{"formula": "SrSnP2O8(20-1) slab", "sg": "No. 15", "case": "terminated by half a layer of Sr over O, from the bulk band edges", "xc": "HSE06", "ionization energy [eV]": 8.7}
{"formula": "InSiS3", "sg": "P-31m", "case": "(2-1-15) surface, ending in S (out of In2S6) over 3 S (out of In2S6), Si, In2S3 (out of In2S6), Si, Si, In2S5 (out of In2S6) and Si, from the bulk band edges", "xc": "r2SCAN+rVV10", "ionization energy [eV]": 6.9}
{"formula": "MnNaCs2F6(001) slab", "sg": "No. 12", "case": "terminated by half a layer of Na over F, from the bulk band edges", "xc": "HSE06", "ionization energy [eV]": 4.7}
{"formula": "AlDyO3 perovskite(110) slab", "case": "terminated by O over half a layer of O and Dy, from the bulk band edges", "xc": "HSE06", "remark": "4f levels left out", "ionization energy [eV]": 7.8}
{"formula": "Ga2Ge2O7(001) slab", "sg": "No. 14", "case": "terminated by half a layer of O over O, from the bulk band edges", "xc": "HSE06", "ionization energy [eV]": 9.9}
{"formula": "Ca2NF", "sg": "Fd-3m", "case": "(210) surface, ending in Ca over Ca2N2F2, from the bulk band edges", "xc": "r2SCAN", "ionization energy [eV]": 3.0}
{"formula": "Rb3Er(PO4)2", "sg": "P-3m1", "case": "(01-11) surface, ending in half a plane of Rb over O, from the bulk band edges", "xc": "r2SCAN", "remark": "4f levels left out", "ionization energy [eV]": 5.2}
{"formula": "pseudowollastonite (CaSiO3)", "sg": "No. 15", "case": "(010) surface plane, terminated by Ca4Si2O10 over 2 Si, from the bulk band edges", "xc": "HSE06", "ionization energy [eV]": 7.6}
{"formula": "Al2B3O8H(100) slab", "sg": "No. 62", "case": "terminated by H (out of O3H) over O, 2 Al, 2 O, 3 O (out of O3H) and 2 O, from the bulk band edges", "xc": "r2SCAN", "ionization energy [eV]": 7.3}
{"formula": "CuLaS2(001) slab", "sg": "No. 14", "case": "terminated by half a layer of S over Cu, from the bulk band edges", "xc": "r2SCAN", "ionization energy [eV]": 5.0}
{"formula": "orthorhombic ScLaO3(100) slab", "case": "terminated by 2 O over LaO, from the bulk band edges", "xc": "HSE06", "ionization energy [eV]": 6.9}
{"formula": "KSnC2O4F(100) slab", "sg": "No. 14", "case": "terminated by Sn over O, from the bulk band edges", "xc": "r2SCAN+rVV10", "ionization energy [eV]": 5.8}